wurtzite aluminum nitride (P63mc) / HSE / calculated minimum direct energy gap: 5.62 eV; vs expt.: band gap 6.2 eV (wurtzite, 298 K)
ZnAlPSe (R3m) / HSE / calculated minimum direct energy gap: 3.12 eV
CsSc2Cl7 (P21/m) / HSE / calculated minimum direct energy gap: 4.81 eV
Li6Zr2O7 (C2/c) / HSE / calculated minimum direct energy gap: 5.80 eV / density ρ: 3.60 g cm⁻³ / energy above the convex hull of competing phases: -14 meV atom⁻¹
inverse spinel NFO (P4122) / r2SCAN+U / calculated minimum direct energy gap: 2.45 eV
Mg3V2O8 (magnesium orthovanadate) (Cmce) / HSE / calculated minimum direct energy gap: 5.00 eV; vs expt.: optical gap 3.85 eV (fundamental absorption boundary, optical absorption)
thortveitite (scandium disilicate) (C2/m) / HSE / calculated minimum direct energy gap: 6.58 eV
CaSeO3 (calcium selenite) (P21/c) / HSE / calculated minimum direct energy gap: 6.07 eV
CeHf3O8 (P-1) / HSE / calculated minimum direct energy gap: 3.94 eV
Cd5TeS4 (I-4m2) / HSE06+D3 / calculated minimum direct energy gap: 1.49 eV / bandgap calculated with spin–orbit coupling (SOC): 1.27 eV / density ρ: 5.20 g cm⁻³ / energy above the convex hull of competing phases: 21 meV atom⁻¹; vs expt.: CdS0.8Te0.2 (alloy): optical gap 2.0 eV (film, direct allowed transition, Tauc plot); CdS0.8Te0.2 (alloy, wurtzite, P63mc): optical gap 2.0 eV (film, direct allowed transition, optical transmission)
KLi2Sb (Pmmn) / HSE / calculated minimum direct energy gap: 1.54 eV / bandgap calculated with spin–orbit coupling (SOC): 1.48 eV
Cd2ZnSe2S (Cmc21) / HSE / calculated minimum direct energy gap: 1.98 eV